Calculated properties

Within PBEsol, the (001) surface of InI (Cmcm) (11.7 Å film) is found to have a VBM depth below vacuum of 5.12 eV.
the ordered Ga0.2Al0.8As(100) surface (Imm2, #44) (4.0 Å slab) was studied in PBE, where its VBM depth below vacuum equals 5.63 eV.
Within PBE+D3(BJ), the InAlTe3(0001) surface (R-3, #148) (19.5 Å slab) is found to have a VBM depth below vacuum of 5.27 eV.
Within B3LYP, the AlTaN2O(010) surface (Cc, #9) (12.2 Å slab) is found to have a VBM depth below vacuum of 5.96 eV.
the LiBiSeTe(100) surface (Pmn21, #31) (8.9 Å slab) was studied in r²SCAN, where its VBM depth below vacuum equals 5.14 eV.
Within HSEsol, the (010) surface of BiSeI (Pnma) (4.2 Å film) is found to have a VBM depth below vacuum of 6.61 eV. In the lab, BiSeI (Pnma) shows an ionisation energy of 6.3 eV (approximate, BiOI contamination on sample surface).
Within HSE06@PBE, the HfO2(100) surface (Pca21, #29) (5.2 Å slab) is found to have a VBM depth below vacuum of 8.63 eV.
the wurtzite GaSb(10-10) surface (14.9 Å slab) was studied in r²SCAN, where its VBM depth below vacuum equals 4.62 eV. Experiment gives GaSb (F-43m) an ionisation energy of 4.76 eV.
A 2D sheet of ScSbSeTe2 (R3m, #160) (1L) was studied in HSE03 (remark: doubtful), where its VBM depth below vacuum equals 5.34 eV.
A 2D sheet of ordered W0.5Mo0.5S2 (C2/m, #12) (2L) was studied in HSE06@PBE, where its VBM depth below vacuum equals 5.56 eV.
Within PBE+D3(BJ), the GaAlO3(11-20) surface (R3c, #161) (9.8 Å slab) is found to have a VBM depth below vacuum of 7.06 eV.
the TlAs(110) surface (F-43m, #216) (11.2 Å slab) was studied in PBE, where its VBM depth below vacuum equals 4.62 eV.
Within PBEsol, the La2O2Se(11-20) surface (P-3m1, #164) (6.1 Å slab) is found to have a VBM depth below vacuum of 4.00 eV.
the ordered Sn0.5Si0.5O2(010) surface (Cmmm, #65) (6.5 Å slab) was studied in PBE, where its VBM depth below vacuum equals 7.50 eV.
the RbLi2H3(11-20) surface (P-3m1, #164) (10.0 Å slab) was studied in PBE (remark: doubtful: the cells may differ in a second way, such as a distortion that only some of them made, so their differences needn't come from the stated change), where its VBM depth below vacuum equals 2.85 eV.
Within HSE06@PBE, the GaAl2P3(11-20) surface (P3m1, #156) (3.9 Å slab) is found to have a VBM depth below vacuum of 6.36 eV.
the ScNbCo2Sb2(11-20) surface (R3m, #160) (8.3 Å slab) was studied in PBE, where its VBM depth below vacuum equals 4.11 eV.
Within PBE, a thin film exposing the (100) face of ordered Sc0.5In0.5N (~10 Å thick ({110} of the parent cubic lattice), outermost Sc replaced by Y) is found to have a VBM depth below vacuum of 3.22 eV.
A 2D sheet of GeSb2Se2Te2 (R3m, #160) (2L) was studied in r²SCAN (remark: doubtful), where its VBM depth below vacuum equals 4.68 eV.
the PbSnSeTe(11-20) surface (R3m, #160) (6.6 Å slab) was studied in PBEsol, where its VBM depth below vacuum equals 4.43 eV.
Within PBEsol, the O3-NaScO2(11-20) surface (7.9 Å slab) is found to have a VBM depth below vacuum of 4.46 eV.
Within r2SCAN+rVV10, a sheet of ZrTiN2I2 (Pmm2) (1 layer) (remark: doubtful) is found to have a VBM depth below vacuum of 5.79 eV.
A sheet of BN (P-6m2) (4 layers) was studied in rSCAN (remark: doubtful), where its VBM depth below vacuum equals 6.14 eV.
A 2D sheet of Bi3SbSe2Te4 (Pm, #6) (2L) was studied in LDA (remark: doubtful), where its VBM depth below vacuum equals 5.18 eV.
Within LDA, a 2D sheet of PbIBr is found to have a VBM depth below vacuum of 6.53 eV.
Within PBEsol, P at the O position (site 1 of 3) in a sheet of MoO3 (P doping level: 4.17%) (remark: doubtful) is found to have a VBM depth below vacuum of 7.53 eV.
The (110) surface of zinc-blende CdTe (F-43m) (11.7 Å film) was studied in HSE06@PBE, where its VBM depth below vacuum equals 5.69 eV. When it is measured, the ionisation energy is 5.78 eV ((110) face, photothreshold).
A 2D sheet of 14H-CdI2 (3L) was studied in HSE06@PBE, where its VBM depth below vacuum equals 6.81 eV.
Within PBE, the SrFe2As2(101) surface (I4/mmm, #139) (3.7 Å slab) (remark: doubtful) is found to have a VBM depth below vacuum of 4.47 eV.
A 2D sheet of ordered In0.5Ga0.5S0.5Se0.5 (R3m, #160) (2L) was studied in HSE03, where its VBM depth below vacuum equals 6.21 eV.
The (11-20) surface of MgZnTe2 (P3m1) (6.6 Å film) was studied in PBEsol, where its VBM depth below vacuum equals 5.60 eV.
The (11-20) surface of Cd5STe4 (R3m) (6.9 Å film) was studied in SCAN, where its VBM depth below vacuum equals 5.61 eV.